First-principles data

When WO3 (Pm-3m) (+2.4% uniaxial strain along [111], other dimensions held) is calculated with DFT (PBEsol), the frequency of the lowest Γ-point optical mode (negative values denote imaginary frequencies) is -292.9 1/cm. We ran PBE+D3 on ordered Al0.75In0.25As (P-43m) (fixed InGa3As4 cell) and found that its frequency of the lowest Γ-point optical mode (negative values denote imaginary frequencies) is 67.52 1/cm.